Simulation summary

Ga2AlN3 (space group Cc, #9), Mn_{Al}, on 1 of 6 sublattice sites; RS-DDH; computed energy gap between occupied and unoccupied states: 1.803 eV; net spin magnetic moment per cell: 4 μB; largest single-site spin moment (m_max): 3.433 μB
BaPd4B (001) surface (space group Pnma, #62), 17.9 Å thin film; GGA-PBEsol; surface energy σ: 1.1 J/m²
TaIr3 (space group R-3m, #166), Nb_{Ta} (site 1 of 2), on 1 of 12 sublattice sites; optB88-vdW; DOS near EF (about ±0.4 eV): 0.412 states/eV per atom
Ag4In4Se3S5 (space group P1, #1); MS1 (remark: doubtful: it includes the strain energy of another functional's geometry); enthalpy of mixing ΔH_mix from the Pna21 end members AgInS2 and AgInSe2: 4.100 meV per atom
Mg3ZrPd4 (space group P4/mmm, #123); BEEF-vdW; DOS near EF (about ±0.4 eV): 0.550 states/eV per atom
NbNi2Sn (110) surface (space group Fm-3m, #225), 10.8 Å thin film; r2SCAN+rVV10; DOS near EF (about ±0.2 eV): 0.526 states/eV per atom
Mg3Sc4Cu (space group P4/mmm, #123), Cd_{Mg} (13-fold site), on 1 of 12 sublattice sites; r²SCAN; DOS near EF (about ±0.4 eV): 0.886 states/eV per atom
MgCd2Zn3S6 (space group Cm), Hg substituting for Zn (site 1 of 3), 1 in 9; DD-RSH-CAM; computed largest energy gap near the Fermi level: 3.403 eV; computed energy gap between occupied and unoccupied states: 3.403 eV
V2RhPt (space group Cmmm, #65), neutral vanadium-on-rhodium antisite, 32-atom simulation cell; GGA-PBEsol; DOS near EF (about ±0.4 eV): 0.968 states/eV per atom
NbW2S3Te3 (space group Cm, #8); r2SCAN+rVV10; a-axis lattice constant: 13.69 Å; b: 3.418 Å; length of lattice vector c: 10.49 Å; ρ: 7.596 g/cm^3; ⟨dNN⟩: 2.506 Å; lattice angle β of the conventional cell: 123.2 °
Sc2Ti2CBi2 (001) surface (space group I4/mmm, #139), 22.3 Å thin film; mBEEF; work function φ: 3.2 eV
Zr3Ti3Ge2Si (space group P31m, #157), v_{Ge}^{0}, 27-atom simulation cell; GGA-PBEsol; DOS near EF (about ±0.4 eV): 0.777 states/eV per atom
YScAl2O6 (space group Pmn21, #31); GGA-PBEsol; isotropic aggregate VP: 8.731 km/s; transverse wave speed cT in a polycrystalline solid: 4.954 km/s; Debye characteristic temperature from elastic data: 768.3 K
LaMnAl3 (space group Pm-3m), neutral Al-on-La antisite, 40-atom cell; r2SCAN+SOC; DOS near EF (about ±0.4 eV): 0.365 states/eV per atom
CoNb3S6 (space group P6322, #182), Sb_{Nb} (site 1 of 2), on 1 of 12 sublattice sites; r²SCAN (remark: doubtful: a missing or small moment may come from starting with too little spin, or none); DOS near EF (about ±0.4 eV): 0.453 states/eV per atom
LaInF6 (space group Fm-3m), neutral H interstitial, 32-atom cell; PBEsol+SOC; net spin magnetic moment per cell: 1 μB; largest absolute orbital contribution to an atom's magnetic moment: 0.000 μB
KPO2F2 (space group Pnma), neutral O interstitial, 24-atom cell, from the pure elements; r2SCAN+D3(BJ) (remark: doubtful: it relaxed to a cell whose proportions differ from the given one's by over 8%); defect formation enthalpy ΔHf: 1.9 eV
MnSn2 (space group I4/mcm), Ca substituting for Mn, 12.5% Ca; GGA-PBEsol; a-axis lattice constant: 6.632 Å; length of lattice vector c: 5.484 Å; doped-site bond distance d_avg, averaged over the 10 nearest neighbours: 3.000 Å; volume change per atom: 7.166 %
KRb3Te2Br8I4 (space group Pm, #6); GGA-PBEsol; computed energy gap: 1.6 eV
Sr2Pd5Au5 (space group Pmmm, #47), Ca_{Sr} (next to 6 Au and 12 Pd), on 1 of 4 sublattice sites; r2SCAN+SOC (remark: doubtful: it includes the strain energy of another functional's geometry); substitutional energy: 0.2 eV
MgAg8Sn2 (space group C2/m, #12); GGA-PBEsol; Debye characteristic temperature from elastic data: 198.7 K
LiZnCl3 (space group Cmc21, #36), Cu_{Zn}, on 1 of 6 sublattice sites; r2SCAN+D3(BJ); net spin magnetic moment per cell: 1 μB; largest single-site spin moment (m_max): 0.598 μB
W2Fe3Si (space group P63/mmc, #194), Hf_{W}, 25% Hf doping; HSEsol; DOS near EF (about ±0.4 eV): 0.402 states/eV per atom; spin polarization P close to the Fermi level: 40.94 %; net spin magnetic moment per cell: 14.31 μB; largest single-site spin moment (m_max): 2.690 μB
Mo5Ag2 (space group I4/mmm, #139); r²SCAN; a-axis lattice constant: 3.150 Å; length of lattice vector c: 22.89 Å